First-principles data

gaseous SiEt4, name: tetraethylsilane by binary-encounter-Bethe (BEB) theory on G0W0 levels//ωB97X-D3(BJ) (remark: not checked against measurements) → total electron-impact ionization cross section at 12 eV 0.787 Å², total electron-impact ionization cross section at 15 eV 3.68 Å², total electron-impact ionization cross section at 20 eV 10.4 Å², total electron-impact ionization cross section at 30 eV 19.9 Å², total electron-impact ionization cross section at 50 eV 27.1 Å², total electron-impact ionization cross section at 70 eV 28.3 Å²
gaseous Ge(O)H2, name: dihydridooxogermanium by binary-encounter-Bethe (BEB) theory on G0W0 levels//ωB97X-D3(BJ) (remark: not checked against measurements) → total electron-impact ionization cross section at 12 eV 0.220 Å², total electron-impact ionization cross section at 15 eV 0.959 Å², total electron-impact ionization cross section at 20 eV 2.33 Å², total electron-impact ionization cross section at 30 eV 4.24 Å², total electron-impact ionization cross section at 50 eV 5.73 Å², total electron-impact ionization cross section at 70 eV 6.02 Å²
gaseous Li(OAc), name: (acetato)lithium by binary-encounter-Bethe (BEB) theory on G0W0 levels//ωB97X-D3(BJ) (remark: not checked against measurements) → total electron-impact ionization cross section at 12 eV 0.389 Å², total electron-impact ionization cross section at 15 eV 1.28 Å², total electron-impact ionization cross section at 20 eV 3.37 Å², total electron-impact ionization cross section at 30 eV 6.39 Å², total electron-impact ionization cross section at 50 eV 9.09 Å², total electron-impact ionization cross section at 70 eV 9.85 Å²
gaseous SnF2Cl, name: chlorodifluorotin by binary-encounter-Bethe (BEB) theory on G0W0 levels//ωB97X-D3(BJ) (remark: not checked against measurements) → total electron-impact ionization cross section at 12 eV 0.0657 Å², total electron-impact ionization cross section at 15 eV 0.664 Å², total electron-impact ionization cross section at 20 eV 2.59 Å², total electron-impact ionization cross section at 30 eV 5.44 Å², total electron-impact ionization cross section at 50 eV 8.00 Å², total electron-impact ionization cross section at 70 eV 8.74 Å²
gaseous InBr3, name: indium tribromide by binary-encounter-Bethe (BEB) theory on Hartree-Fock orbitals with an ωB97M-V threshold (remark: not checked against measurements) → total electron-impact ionization cross section at 12 eV 0.423 Å²